α-In2Se3-type monolayer of Ga2S3 in its polar form, the polar form is taken with its fourfold metal below and sixfold above, doped by two symmetric gates, carriers at 300 K, atoms held fixed, steps are vacuum above minus below, each extrapolated to the plane midway between the outermost atoms | DFT (PBEsol) (remark: not checked against measurements) | electrostatic potential step with 10×10¹³ holes per cm² -1223.9 mV | electrostatic potential step with 3×10¹³ holes per cm² -1404.3 mV | electrostatic potential step with 1×10¹³ holes per cm² -1453.8 mV | electrostatic potential step with no carriers -1478.0 mV | electrostatic potential step with 1×10¹³ electrons per cm² -1472.2 mV | electrostatic potential step with 3×10¹³ electrons per cm² -1462.1 mV
a CuInP2S6-type monolayer of CuInP2S6 in its polar form, the polar form is taken with its dipole pointing up, doped by two symmetric gates, carriers at 300 K, atoms held fixed, steps are vacuum above minus below, each extrapolated to the plane midway between the outermost atoms | DFT-LDA (remark: not checked against measurements) | electrostatic potential step with 10×10¹³ holes per cm² 455.0 mV | electrostatic potential step with 3×10¹³ holes per cm² 438.8 mV | electrostatic potential step with 1×10¹³ holes per cm² 416.5 mV | electrostatic potential step with no carriers 397.3 mV | electrostatic potential step with 1×10¹³ electrons per cm² 390.8 mV | electrostatic potential step with 3×10¹³ electrons per cm² 377.8 mV